Within DFT (PBEsol), Cd2Ta3 in I4/mmm, tetragonal is found to have a calculated band gap of 0.00 eV.
Within r2SCAN+D4, BaH4O4P2 in Ccce, orthorhombic (+1% strain along [001], no Poisson relaxation) is found to have a calculated band gap of 5.51 eV.
Within hybrid DFT (HSE06), AgCdInMgS4 in Cm, monoclinic (under +1.8% shear between [001] and [010]) is found to have a calculated band gap of 1.56 eV.
Within LDA (VWN), LiHfRhPb in F-43m is found to have a calculated band gap of 1.25 eV.
CPtSiSn in Pmm2, orthorhombic was studied in TPSS, where its calculated band gap equals 0.00 eV.
EuInZn in Imm2, orthorhombic (+1.6% (001) biaxial strain) was studied in hybrid DFT (HSE06), where its calculated band gap equals 0.00 eV.
Within rVV10, C4H6Cl10Ge4 in P-1 (+1% uniaxial strain along [010]) is found to have a calculated band gap of 3.39 eV.
Within DFT (PBEsol), Ge4Ni2TaZr in P4mm, tetragonal (under +3.6% shear between [001] and [100]) is found to have a calculated band gap of 0.00 eV.
Within hybrid DFT (HSE06), InAlTe2 in Cm (+1.5% uniaxial strain along [100]) is found to have a calculated band gap of 1.00 eV.
Within HSE12, Cu2GePbS2Se2 in C2, monoclinic is found to have a calculated band gap of 1.99 eV.
In the lab, unstrained HgO (montroydite, Pnma) shows a band gap of 1.9 eV. Within DSH, HgO in P3221 (+1.5% biaxial strain in the (10-10) plane) is found to have a calculated band gap of 3.33 eV.
Within HSE12s, CdAl2GeO6 in P-3m1 is found to have a calculated band gap of 0.61 eV.
Within WC, SnBeS2 in R-3m (at 1.5 GPa) is found to have a calculated band gap of 0.00 eV.
Rb2NaNF6 in Fm-3m (on the lattice of Cs2NaNF6) was studied in hybrid DFT (HSE06), where its calculated band gap equals 4.19 eV.
Within HISS, Cl5NiRb2 in I4mm, tetragonal is found to have a calculated band gap of 2.08 eV.
Within hybrid DFT (HSE06), LuNaTe2 in P-6m2, hexagonal is found to have a calculated band gap of 0.00 eV.
Mg2PbSn2Te5 in I4mm, tetragonal (uniaxial strain ∥ [110]: +1%) was studied in hybrid DFT (HSE06), where its calculated band gap equals 0.68 eV.
Within DFT (r2SCAN), In3PAsSb in Pm (-1% biaxial strain in the (001) plane) is found to have a calculated band gap of 0.00 eV.
CaFeGe2Ir in I-4m2, tetragonal (+0.75% (100) biaxial strain) was studied in PBEsol+DMFT, where its calculated band gap equals 0.00 eV.
Within B3PW91, PtS6Se2Zr3 in P3m1, trigonal (-1.5% (0001) biaxial strain) (remark: doubtful: the step to a band edge, which was taken from another method's bands, may not hold here) is found to have a calculated band gap of 1.31 eV.
C2H8FN4O4P in Cc, monoclinic (uniaxial strain ∥ [001]: -0.5%) was studied in rVV10, where its calculated band gap equals 4.89 eV.
Within r2SCANh, Ge2CdS2Te in P-3m1 is found to have a calculated band gap of 0.91 eV.
copper manganite (CuMn2O4) in Fd-3m, cubic (FM configuration) was studied in DFT (PBEsol), where its calculated band gap equals 0.00 eV.
Within r2SCAN+D3(BJ), C34H16 in P21/c, monoclinic is found to have a calculated band gap of 1.48 eV.